DFT results

- amorphous SiO$_2$ slab terminated with OH at an areal density of 4.1 nm⁻², etch step (*O)SiF3 + CHF3(g) → *OCHF2 + SiF4(g) (CHF3 breaking the last Si-O back bond; once the site has reacted with 2 HF), at the Si that starts bonded to F at 1.56, F at 1.57, F at 1.57 and O at 1.60 Å, whose 1.60 Å bond breaks, 1.45 nm² cell: HSE06-D3(BJ)//r2SCAN+rVV10 with a ωB97M-V cluster correction (remark: not checked against measurements; a better way to the gas may need less; one patch of a glass that a learned potential made; one site of one small amorphous model; the surface is metastable, as it has a lower form) desorption energy of the gaseous product 0.32 eV